Computed values

Crystal, Symmetry, Method, Plasma frequency [eV], Rms Fermi velocity [×10⁵ m/s], Resistivity times mean free path [×10⁻¹⁶ Ω m²], Lowest plasma frequency [eV], Highest plasma frequency [eV], Resistivity times mean free path along best axis [×10⁻¹⁶ Ω m²]
TmPtAl, Pnma, r2SCAN, 3.78, 5.12, 19.3, 3.03, 4.12, 16.4